Calculations on CaAgSn3 [Cmmm] with r²SCAN yield an absorption of a small sphere in water (400 to 700 nm) of 18 μm²/μm³ and an absorption of a small sphere in water (700 to 1350 nm) of 4.0 μm²/μm³.

With r²SCAN, we obtain for ThInH [Cmcm, No. 63] an absorption of a small sphere in water (400 to 700 nm) of 16 μm²/μm³ and an absorption of a small sphere in water (700 to 1350 nm) of 4.9 μm²/μm³.

Calculations on TaNb₁₄Ru [P4/mmm, No. 123] with r²SCAN yield an absorption of a small sphere in water (400 to 700 nm) of 12 μm²/μm³ and an absorption of a small sphere in water (700 to 1350 nm) of 4.2 μm²/μm³.

Calculations on Pt₂AuAl [P4/mmm, No. 123] with r²SCAN yield an absorption of a small sphere in water (400 to 700 nm) of 13 μm²/μm³ and an absorption of a small sphere in water (700 to 1350 nm) of 2.1 μm²/μm³.

With r²SCAN, we obtain for NiIr₂Zn₃ [Cmmm, No. 65] an absorption of a small sphere in water (400 to 700 nm) of 18 μm²/μm³ and an absorption of a small sphere in water (700 to 1350 nm) of 6.5 μm²/μm³.

With r²SCAN, we obtain for HfNiBC [P4/nmm] an absorption of a small sphere in water (400 to 700 nm) of 17 μm²/μm³ and an absorption of a small sphere in water (700 to 1350 nm) of 6.3 μm²/μm³.

With r²SCAN, we obtain for Y₆Ru₂Ag [Immm, No. 71] an absorption of a small sphere in water (400 to 700 nm) of 16 μm²/μm³ and an absorption of a small sphere in water (700 to 1350 nm) of 5.2 μm²/μm³.

With r²SCAN, we obtain for Ti₄AuC₂Bi [P6̄m2, No. 187] an absorption of a small sphere in water (400 to 700 nm) of 15 μm²/μm³ and an absorption of a small sphere in water (700 to 1350 nm) of 5.5 μm²/μm³.